Calculated properties

Crystal  System  Functional  Remark  Mean length of the stretching bonds [Å]
amorphous SiO2 with 4.1 OH/nm²  band of the O-H stretch of hydrogen-bonded OH bonded to Si (the 3rd highest in wavenumber of 3 such; one mode per cell) at the reacting site after the step O-H* + SiMe3(OEt) → O-SiMe2(OEt)* + CH4, 1.5 nm² cell  rev-vdW-DF2  one small patch, and a learned potential made the glass; the product may have lower forms  1.004